First-principles data

| crystal | space group | system | theory | remark | result |
|---|---|---|---|---|---|
| NbMo₂Se₆ | - | neutral Vac_Se (next to 1 Mo and 2 Nb) in a sheet, 27-atom cell | BEEF-vdW | - | total spin magnetic moment of the cell 1.015 μ_B; largest local spin magnetic moment μ_spin 0.217 μ_B |
| wolframite-type indium tantalate | - | - | SevenNet-0 (machine-learned potential) | - | E_f -2.39 eV atom⁻¹ |
| Zr₂O | - | thin (010)-oriented layer, about 8 Å thick, with Hf for the outermost Zr | HSE | - | work function 3.92 eV |
| Rh5PdSe8 | F222 | - | GGA-PBEsol | - | unit-cell edge length a 10.21 angstrom; b lattice parameter 10.25 angstrom; unit cell dimension c 10.32 angstrom |
| Tl₃FeCl₅ | Fmmm, No. 69 | neutral Vac_Tl (9-fold site), 36-atom cell | GGA-PBEsol | - | avg. 1NN radial relaxation around the defect (+ outward, − inward) 0.035 angstrom; max. displacement of host atoms 0.146 angstrom |
| nickel orthosilicate spinel | - | Mg_Ni, 1 in 8 | HISS | - | calculated maximum gap around the Fermi energy 5.835 eV; calculated energy gap between occupied and unoccupied states 5.835 eV; total spin magnetic moment of the cell 14 μ_B; largest local spin magnetic moment μ_spin 1.765 μ_B |
| Ir₄CuAl₂Ga | Fmm2, No. 42 | - | HISS | - | near-Fermi-level density of states (DOS, window half-width ≈ 0.4 eV) 0.202 states/eV per atom |
| Sc₅Hf₃N₈ | R3̄m, No. 166 | F_N (next to 2 Hf and 4 Sc), 1 in 16 | r²SCAN+D3(BJ)-ATM | - | near-Fermi-level density of states (DOS, window half-width ≈ 0.4 eV) 0.236 states/eV per atom |
| ZrFe | Pm3̄m, No. 221 | neutral Vac_Fe, 32-atom cell, Zr-rich | MACE-MPA-0 (machine-learned potential) | - | defect formation energy 0.63 eV |
| WCo₂Pt | I4̄m2, No. 119 | (100) facet, 3.7 Å film | PBEsol+SOC | doubtful: the result may owe much to the strain of another method's geometry | work function 4.93 eV |
| HfSn3S7Se | Cm | As substituting for S (site 5 of 7), 1 in 14 | r²SCAN+D3(BJ) | - | substitution energy 2.24 eV |
| L12 TiPt₃ | - | Ir_Pt, 1 in 24 | HSE | - | substitution energy 0.08 eV |
| NiAgSe₃ | C2/m, No. 12 | (010) facet, 17.3 Å film | HSE | - | near-Fermi-level density of states (DOS, window half-width ≈ 0.2 eV) 0.295 states/eV per atom |
| Sc3InAl4N8 | Pm | O substituting for N (site 3 of 8), 12.5% O | r²SCAN | - | unit-cell edge length a 7.878 angstrom; b lattice parameter 3.261 angstrom; unit cell dimension c 7.865 angstrom; average bond length at the dopant site (4 nearest neighbors) 2.096 angstrom; change in average atomic volume 1.112 % |
| Rb₂GeClIBr₂ | Immm, No. 71 | - | GGA-PBEsol | - | volume per atom 36.5 Å3/atom |
| MgZn₅Se₄Te₂ | P31m, No. 157 | (101̄0) facet, 18.5 Å film | r²SCAN | - | CBM depth below vacuum 3.56 eV |
| Ta₇Ir | Pm3̄, No. 200 | neutral Vac_Ta (12-fold site), 32-atom cell, Ta-rich | GGA-PBEsol | - | defect formation energy 3.34 eV |
| MgTlO6I | P312 | neutral Tl interstitial, 27-atom cell | HSE | - | calculated maximum gap around the Fermi energy 0.249 eV; calculated energy gap between occupied and unoccupied states 0.000 eV |
| VCu2 | I4/mmm | (110) surface, 8.8 Å film | HISS | doubtful: it includes the strain energy of another functional's geometry | surface energy σ 1.93 J m⁻² |
| SrHfP₂ | R3m, No. 160 | (112̄0) facet, 9.6 Å film | GGA-PBEsol | - | surface energy σ 1.11 J m⁻² |
| Ti4Pt3NiGe4 | R3m | neutral Ge vacancy (site 2 of 4), 36-atom cell, from the pure elements | MACE-MPA-0 (machine-learned potential) | - | defect formation energy 3.02 eV |
| VNi₂Al₃ | P4/mmm, No. 123 | - | MACE-MPA-0 (machine-learned potential) | - | lowest Γ-point phonon frequency excluding acoustic modes (imaginary reported as negative) 119.6 cm⁻¹ |
| H₃OBr | R3m, No. 160 | two-dimensional structure, 1 layer | r²SCAN+rVV10 | - | electron effective mass m* 0.52 m_e |
| Ru₄Sb₃AsS₄ | P1, No. 1 | - | r²SCAN | - | volume per atom 18.0 Å3/atom |
| NiAs-type ScTe | P63/mmc | W substituting for Sc, 12.5% W | HSE | - | near-Fermi-level density of states (DOS, window half-width ≈ 0.4 eV) 0.503 states/eV per atom |
| V₂CdCl₆ | C2/m, No. 12 | - | GGA-PBEsol | not the ground state | calculated maximum gap around the Fermi energy 1.028 eV; calculated energy gap between occupied and unoccupied states 1.028 eV |
| TiMoCu | P4/nmm | - | r²SCAN | - | E_f -0.17 eV atom⁻¹ |
| InSnI₃ | C2/m, No. 12 | (110) facet, 8.6 Å film | DFT-LDA | doubtful: it includes the strain energy of another functional's geometry | surface energy σ 0.22 J m⁻² |
| TaAgPt₃ | Cm, No. 8 | - | SevenNet-0 (machine-learned potential) | - | E_f -0.43 eV atom⁻¹ |
| La₂Pd₂PAsO₂ | P4mm, No. 99 | - | GGA-PBEsol | - | volume per atom 17.7 Å3/atom |
| Ba₃Au₂Zn₂As₄ | P3̄m1, No. 164 | Co_Au, 1 in 6 | r²SCAN | - | unit-cell edge length a 4.445 angstrom; unit cell dimension c 16.72 angstrom; average bond length at the dopant site (3 nearest neighbors) 2.383 angstrom; change in average atomic volume -1.233 % |
| Pb₆Sn₂TeS₃Se₄ | Cm, No. 8 | - | r²SCAN | - | electron effective mass m* 0.19 m_e |